DFT results

DFT-PBE gives PtIr3 (#10) an average Ir-site bond length (first coordination sphere) of 2.855 Å.

DFT-PBEsol gives Ir5CoSi2Ge (#6) an average Ir-site bond length (first coordination sphere) of 2.719 Å.

DFT-PBE predicts that Ir3Al4 (#12) (remark: doubtful: the cell's symmetry or starting geometry may have kept it from a lower structure) has an average Ir-site bond length (first coordination sphere) of 2.621 Å.

DFT-PBEsol predicts that IrNi2GeSi2 (Pm) has an average Ir-site bond length (first coordination sphere) of 2.564 Å.